DFT results

YAuO2 (P63/mmc, no. 194), neutral Y_Au center, under -1.5% of biaxial strain in the (0001) plane, 32-atom cell, from the pure elements by SevenNet-0 (machine-learned potential) => E_f -3.9 eV
Ti3CN2 (C2/m, no. 12), neutral V_Ti center (site 2 of 4), 36-atom cell, from the pure elements by PBEsol => E_f 5.2 eV
BaSrNb2O6 (P4/mmm, no. 123), neutral V_O center (site 3 of 3), 30-atom cell, from the pure elements by MACE-MPA-0 (machine-learned potential) => E_f 5.7 eV
KMo2AgC2 (P-6m2), neutral C vacancy, 24-atom cell, from the pure elements by SevenNet-0 (machine-learned potential) => E_f 0.9 eV
Zn2PBr (R3m, no. 160), neutral P_Br center, 28-atom cell, from the pure elements by PBEsol+D3(BJ) (remark: doubtful: it includes the strain energy of another functional's geometry) => E_f 1.5 eV
wurtzite AlN (P63mc), neutral H interstitial, 36-atom cell, Al-rich by PET-OMat-S (machine-learned potential) => E_f 2.8 eV
Hf3CN2 (P-3m1, no. 164), neutral C_N center, under +0.8% of biaxial strain in the (0001) plane ({111} on the underlying cubic axes), 24-atom cell, from the pure elements by PBEsol (remark: doubtful: it includes the strain energy of another functional's geometry) => E_f 1.5 eV
Al5P2As3 (R3m, no. 160), neutral V_P center (site 1 of 2), 40-atom cell, from the pure elements by SevenNet-0+D3(BJ) (machine-learned potential) => E_f 3.7 eV
TaNbCN (P3m1, no. 156), neutral C_N center, 36-atom cell, from the pure elements by PET-OMat-S (machine-learned potential) => E_f 0.9 eV
InGaAsSb (Pmm2, no. 25), neutral As_Sb center, 32-atom cell, from the pure elements by LDA (remark: doubtful: it includes the strain energy of another functional's geometry) => E_f -0.2 eV
Pt5S2Se8 (P1, no. 1), neutral V_S center (site 2 of 2), 30-atom cell, from the pure elements by PET-MAD-S 1.6 (machine-learned potential) (remark: doubtful: it includes the strain energy of another functional's geometry) => E_f 2.1 eV
sulvanite-type copper niobium sulfide, neutral V_Cu center, 32-atom cell, from the pure elements by PBE (remark: doubtful: it includes the strain energy of another functional's geometry) => E_f 1.1 eV
WSiC2 (P63mc, no. 186), neutral Si_C center (3-fold site), 32-atom cell, from the pure elements by PBE => E_f 2.6 eV
aluminium antimonide (AlSb) (P3m1, no. 156), neutral Al_Sb center, under +1% of biaxial strain in the (0001) plane, 36-atom cell, Al-rich by PBE+D3 (remark: doubtful: it includes the strain energy of another functional's geometry) => E_f 2.1 eV
Sc2GaAlO6 (R3, no. 146), neutral Al_Sc center (site 1 of 2), 40-atom cell, from the pure elements by PBE => E_f 1.6 eV
Al4P2AsSb (P-42m, no. 111), neutral V_Al center, 32-atom cell, from the pure elements by PBE+D3(BJ) (remark: doubtful: it includes the strain energy of another functional's geometry) => E_f 3.6 eV